{"compound": "amorphous SiO2 film surface with an areal OH density of 4.1/nm²", "system": "reaction O-H* + Mo(cht)(CO)3 → O-Mo(CO)3(cht·H)* (Mo(cht)(CO)3 = tricarbonyl(cycloheptatriene)molybdenum) at a full inhibitor layer of acetic acid (bound by AcOH + OH* → C2H3O2* + H2O; 3.4 per nm²), lateral cell area: 1.45 nm²", "method": "r2SCAN+rVV10", "remark": "not checked against measurements; one patch of a glass that a learned potential made; the slab has a lower form", "transition-state energy (relative to the separated reactants) [eV]": 1.23, "activation barrier (from the adsorbed state) [eV]": 1.98, "shift of the transition-state energy by the inhibitor (inhibited less uninhibited surface, each at its best site) [eV]": 1.18, "reaction energy (from the separated reactants to the adsorbed products) [eV]": 0.73}
{"compound": "O2* → 2 O* on CH2CHCH2-precovered Rh(111) (3.0 CH2CHCH2/nm²)", "system": "simulation cell of 1.01 nm² in the surface plane", "method": "r2SCAN+rVV10//rev-vdW-DF2", "remark": "the same calculation in rev-vdW-DF2 missed its lab check on clean surfaces' barriers; the slab's lower magnetic state isn't used", "activation barrier from the adsorbed reactant [eV]": 0.11, "reverse activation barrier from the separately adsorbed products [eV]": 2.85}
{"compound": "H-covered TiN(100) at a coverage of 2.8 H atoms/nm², starting from the clean surface", "system": "reaction H(g) → H(surface), lateral cell area of 0.71 nm²", "method": "r2SCAN+rVV10", "remark": "not checked against measurements", "mean reaction energy (from zero up to this coverage) [eV]": -2.17}
{"compound": "gas-phase reaction P(CF3)Cl2 → PCl2 + CF3", "method": "PBE0-D3(BJ)", "P-C distance to the leaving ligand in the reactant [Å]": 1.909, "total Wiberg-Mayer bond order to the leaving ligand": 0.84, "relaxed force constant of the bond that breaks [N/m]": 240, "Bader charge on the leaving ligand in the reactant [e]": -0.49, "electronic dissociation energy to unrelaxed fragments [kJ/mol]": 264}
{"compound": "elementary step CH3C(CH2)O* + O* → CH2C(CH2)O* + OH* on Ru(10-15)", "method": "harmonic transition-state theory on optB88-vdW//rev-vdW-DF2", "remark": "the same calculation in rev-vdW-DF2 missed its lab check on barriers; the barrier may be too low, as DFT didn't follow the whole path", "log10 of the forward rate constant in s⁻¹ (200 °C, per site at unit coverages)": -1.3, "log10 of the forward rate constant in s⁻¹ (300 °C, per site at unit coverages)": 1.1, "log10 of the forward rate constant in s⁻¹ (400 °C, per site at unit coverages)": 2.8, "log10 of the backward rate constant in s⁻¹ (300 °C, per site at unit coverages)": 2.8}
{"compound": "low-density amorphous InGaZnO4 (mass density 5.24 g/cm³) containing an Cl_i defect", "system": "EF − E_CBM = 0, Δμ = 0 with respect to ½Cl2", "method": "HISS", "remark": "a learned potential made the glass; not checked against measurements", "standard deviation over sites of the formation energy (charge -1) [eV]": 0.28}
{"compound": "gas-phase reaction CdH2 → Cd + H2", "method": "transition-state theory on PBE0-D3(BJ)//ωB97M-V", "remark": "not checked against measurements", "log10 of the high-pressure rate constant in s⁻¹ (200 °C)": -17.9, "log10 of the high-pressure rate constant in s⁻¹ (300 °C)": -12.2, "log10 of the high-pressure rate constant in s⁻¹ (400 °C)": -8.2}
{"compound": "zinc telluride", "space_group": "No. 216", "system": "90-degree Shockley partial, Burgers vector 1/6⟨112⟩, line along ⟨110⟩, glide plane (111), core structure: glide set, unreconstructed, dipole array with cores 20 Å apart", "method": "r²SCAN", "remark": "not checked against measurements", "shortest Zn-Te bond (at the Zn core) [Å]": 2.53, "longest Zn-Te bond (at the Zn core) [Å]": 2.82}
{"compound": "a free-standing (001) film of 4 cation layers cut from polar orthorhombic (Pca21) HfO2", "system": "polar axis c, with 2 H2O taken up on each face per 26 Å² cell", "method": "r2SCAN+rVV10", "remark": "not checked against measurements; it may have no barrier to the lower form; sensitive to the arrangement of H; only metastable; the k-mesh can miss a band edge", "ionisation energy (polarization's positive face) [eV]": 4.30, "ionisation energy (polarization's negative face) [eV]": 5.02, "electron affinity (polarization's positive face) [eV]": 0.71, "electron affinity (polarization's negative face) [eV]": 1.43, "calculated band gap (counting any surface states) [eV]": 3.59}
{"compound": "amorphous SiCN:H with a hydrogen content of 21 at.% (simulation cell Si46N32C26H28)", "system": "one CO molecule, bottleneck in one cell, ring of 11 Si + 7 C + 4 N, center 1.87 Å from the closest atom of the pristine glass, closest contact d(O–H) = 2.07 Å", "method": "r2SCAN on r2SCAN+rVV10 geometries", "remark": "not checked against measurements; the glass is a bond-switching model; for the intact gas, which may also react with the glass; counted from a lower form of the glass", "barrier to diffusion (highest point of the easiest path through the glass, relative to the lowest site) [eV]": 0.87}
{"compound": "Ta3N5", "space_group": "Cmcm", "system": "interstitial Ti", "method": "r²SCAN", "remark": "the spin is unsure; a lower state may be missing", "local moment on the Ti atom (charge +2, in its PAW sphere) [μB]": 1.10, "local moment on the Ti atom (charge +1, in its PAW sphere) [μB]": 0.59}
{"compound": "amorphous In-Ga-Zn oxide (In:Ga:Zn = 2:1:1)", "system": "O atom (bonded to 2 In and 2 Ga; 3.01 Å from the defect) at an O vacancy (charge 0; the missing O was bonded to 2 In and 2 Zn; nearest metals In at 1.3 Å, In at 1.8 Å, Zn at 2.3 Å, Zn at 2.7 Å and Ga at 3.5 Å)", "method": "HSE06 on r2SCAN geometries", "remark": "such values missed their lab check; a learned potential made the glass; includes a lasting rearrangement of the glass; the sign means little, as η is near 1", "quadrupole coupling C_Q of ¹⁷O [MHz]": 2.53}
{"compound": "Nb(110) with 7.3 F per nm² on its terrace", "system": "etch step *NbO + *F → NbOF(g) (the Nb is an adatom, and takes F from the terrace), 1.23 nm² cell", "method": "RPBE//r2SCAN+rVV10", "remark": "not checked against measurements; the open-shell product is less sure", "desorption energy of the gaseous product [eV]": 3.36, "desorption energy of the gaseous product (from its lowest adsorbed form found) [eV]": 3.66}
{"compound": "Au3Hf", "space_group": "No. 59", "system": "after r2SCAN structural relaxation, unit cell with a < c < b", "method": "r2SCAN with spin–orbit coupling", "ballistic conductance per area (across the (001) plane) [×10¹⁵ S/m²]": 0.341, "ballistic conductance per area (across the (100) plane) [×10¹⁵ S/m²]": 0.462, "ballistic conductance per area (across the (010) plane) [×10¹⁵ S/m²]": 0.650, "ballistic conductance per area (across the (110) plane) [×10¹⁵ S/m²]": 0.526, "ballistic conductance per area (across the (101) plane) [×10¹⁵ S/m²]": 0.436, "ballistic conductance per area (across the (011) plane) [×10¹⁵ S/m²]": 0.514}
{"compound": "a free-standing (001) film of 6 cation layers cut from antipolar orthorhombic (Pbca) Hf0.5Zr0.5O2", "system": "indexed on a 10.0 × 5.2 × 5.1 Å cell, Hf and Zr in alternate planes, at -3% biaxial strain, bare", "method": "r2SCAN on r2SCAN+rVV10 geometries", "remark": "not checked against measurements", "surface energy (mean of both faces, relative to the equally strained crystal) [J/m²]": 1.86, "energy relative to the bulk monoclinic (P21/c) phase without strain [meV per cation]": 629.0, "energy of the equally strained crystal that it was cut from relative to the bulk monoclinic (P21/c) phase without strain [meV per cation]": 150.9, "magnitude of the difference between its faces' vacuum levels [eV]": 0.00}
{"compound": "cluster of 2 gold atoms on a (0001)-oriented 4H-SiC substrate passivated with one H per uppermost Si atom", "system": "lowest-energy isomer located, incl. any surface reaction", "method": "r2SCAN+rVV10", "remark": "it reacts with the surface, and a lower structure may well be missing", "shortest Au-Au distance within the cluster [Å]": 2.75, "shortest distance to a surface H atom [Å]": 1.57, "net Bader charge on the cluster [e]": -0.64, "net Hirshfeld spin moment on the cluster [μB]": 0.0, "adhesion energy against the free cluster frozen in this shape (positive if bound) [eV]": 2.48}
{"compound": "amorphous In-Ga-Zn oxide (In:Ga:Zn = 3:1:2)", "system": "Zn atom (bonded to 4 O; 2.90 Å from the defect) at an O vacancy holding one H (charge +1; as H on metal; the missing O was bonded to 2 In, 1 Ga and 1 Zn; nearest metals In at 2.0 Å, In at 2.2 Å, Ga at 2.3 Å, Zn at 2.9 Å and Ga at 3.3 Å)", "method": "HSE06 on r2SCAN geometries", "remark": "such values missed their lab check; a learned potential made the glass", "quadrupole coupling C_Q of ⁶⁷Zn [MHz]": -32.0}
{"compound": "β-BiPd", "system": "r2SCAN-optimized geometry with lattice parameters b < a < c", "method": "HSE", "ballistic conductance per area (across the (111) plane) [×10¹⁵ S/m²]": 0.516}
{"compound": "hydroxylated α-Al2O3(0001) slab carrying 15.3 bridging OH groups per square nanometer of surface", "system": "C atom (in C2H6AlO; bonded to 2 H, C and Al) of the adsorbed product of the step O-AlEt2* + H2O → O-AlEt(OH)* + C2H6 (earlier: AlEt3 monomer binds at O-H and loses Et as C2H6), adsorption density 0.73 nm⁻²", "method": "r2SCAN+rVV10", "remark": "the product may have lower forms", "bond length C-H [Å]": 1.10, "bond length C-C [Å]": 1.54, "bond length C-Al [Å]": 1.98, "height above the adsorbate-free surface's top heavy atom [Å]": 2.7}
{"compound": "second transition state in the aqueous cleavage of the Si-C bond of Si(OH)3-CH2OH (a cluster model of a low-k film, as made or after a plasma) by water", "system": "3 further explicit waters, in pure water, associative path; at this point: Si-C breaks and H transfer", "method": "ωB97M-V/SMD//B3LYP-D4", "Si-C Wiberg bond order (bond to the leaving group)": 0.19, "intrinsic atomic orbital charge on the central Si [e]": 1.89, "intrinsic atomic orbital charge on the leaving C [e]": -0.63}
{"compound": "gas-phase reaction Ga(NiPr2)3 → Ga(NHiPr)(NiPr2)2 + propene", "method": "PBE0-D3(BJ)", "magnitude of the transition state's imaginary frequency [cm-1]": 927, "C-H distance in the transition state (breaking bond) [Å]": 1.677, "N-C distance in the transition state (breaking bond) [Å]": 1.594, "N-H distance in the transition state (forming bond) [Å]": 1.138}
{"compound": "neutral complex [InF2(OH)(H2O)3] in water", "system": "octahedral, S = 0", "method": "ωB97M-V/SMD//B3LYP-D4 with no outer waters", "Wiberg bond order from In to F": 0.43, "Wiberg bond order from In to hydroxide": 0.56, "lowest Wiberg bond order from In to water": 0.23, "highest Wiberg bond order from In to water": 0.25}
{"compound": "aqueous half-reaction [Mn(H2O)6]³⁺ + e⁻ ⇌ [Mn(H2O)6]²⁺", "method": "ωB97M-V/SMD//B3LYP-D4 with 12 explicit outer waters", "remark": "the method's mean absolute error on like measurements is 0.19 V", "standard reduction potential vs SHE [V]": 1.62}
{"compound": "amorphous-phase Zr2Si", "system": "rapidly cooled from the melt, vibrations excluded", "method": "r2SCAN + Kubo-Greenwood on PBEsol geometries", "remark": "this method missed its lab check on glasses; a learned potential made the glass", "residual resistivity [μΩ cm]": 192}
{"compound": "reaction cyclo[C(CH3)CH2CH2CH2CH2]* → cyclo[C(CH3)CH2CH2CH2CH]* + H* on Si-terminated ZrSi2(021) (axes c < a < b)", "method": "optB88-vdW//rev-vdW-DF2", "remark": "the same calculation in rev-vdW-DF2 missed its lab check", "activation barrier from the adsorbed reactant [eV]": 1.34}
{"compound": "amorphous Ta2O5 film surface with an areal OH density of 4.7/nm²", "system": "reaction O-[C3H9Si]* + Ru(EtCp)2 → O-Ru(EtCp)* + [C3H9Si]EtCp (Ru(EtCp)2 = bis(ethylcyclopentadienyl)ruthenium) at a full inhibitor layer of (dimethylamino)trimethylsilane (bound by SiMe3(NMe2) + H* → SiC3H9* + C2H7N; 3.9 per nm²), less one molecule per cell,, lateral cell area: 1.27 nm²", "method": "HSE06-D3(BJ)//r2SCAN+rVV10", "remark": "not checked against measurements; a higher saddle may lie on the way; from a constrained structure, not a true saddle; one patch of a glass that a learned potential made; the slab has a lower form", "transition-state energy (relative to the separated reactants) [eV]": 2.41}
{"compound": "the reaction AlCl2* → AlCl* + Cl* on Cu(111)", "method": "harmonic transition-state theory on r2SCAN+rVV10//rev-vdW-DF2", "remark": "the same calculation in rev-vdW-DF2 missed its lab check on barriers", "log10 of the forward rate constant in s⁻¹ (200 °C)": 9.9, "log10 of the forward rate constant in s⁻¹ (300 °C)": 10.4, "log10 of the forward rate constant in s⁻¹ (400 °C)": 10.7, "log10 of the backward rate constant in s⁻¹ (300 °C, per site at unit coverages)": 11.2}
{"compound": "gas-phase reaction CoCl2(tmeda) → CoCl2 + tmeda", "system": "tmeda: tetramethylethylenediamine", "method": "ωB97M(2)//PBE0-D3(BJ)", "remark": "not checked against measurements", "bond dissociation enthalpy at 298 K [kJ/mol]": 226.2}
{"compound": "the aqueous equilibrium [TaO(OH)3(H2O)2] + C4H6O6 ⇌ [Ta(C4H4O6)(OH)3(H2O)] + 2 H2O", "system": "ligand, in any protonation state: L-tartrate", "method": "ωB97M-V/SMD//B3LYP-D4 with 12 explicit outer waters plus a DLPNO-CCSD(T) correction found without them", "remark": "not checked against measurements, and ωB97M-V/SMD's mean absolute error on binding constants is 1.8 log units", "log10 of the equilibrium constant at 25 °C": 3.2}
{"compound": "amorphous phase of In-Ga-Zn-O with 1:3:6 cation stoichiometry", "system": "O atom (bonded to 1 In and 3 Zn at 1.89 to 2.22 Å), quenched sample no. 3, free of defects", "method": "r²SCAN", "remark": "such values missed their lab check; a learned potential made the glass", "quadrupole coupling C_Q of ¹⁷O [MHz]": 1.91, "field-gradient asymmetry η": 0.41}
{"compound": "boron nitride", "space_group": "No. 216", "system": "point defect Na_B, net charge -2 per defect, number density 1 x 10^20/cm^3, scattering by free charge carriers excluded", "method": "PBEsol (partly with r2SCAN force constants) + T-matrix and Boltzmann transport", "remark": "the same calculation in r2SCAN missed its lab check on dopants that give free carriers; the defect's scattering is probably a little low", "reduction of the lattice thermal conductivity at 300 K [%]": 59, "added thermal resistivity at 300 K [m K/kW]": 1.7}
{"compound": "intermediate in the aqueous oxidation of the Si-Si bond of SiF3-Si(SiH3)3 (a cluster model of silicon) by peracetic acid", "system": "3 further explicit waters, etchant at 1 mol/L, multistep oxidation; at this point: adduct", "method": "B3LYP-D4/C-PCM", "Si-Si distance (bond to the leaving group) [Å]": 2.363, "Si-O distance (new bond) [Å]": 1.777, "angle between the new bond and the bond to the leaving group [degrees]": 84}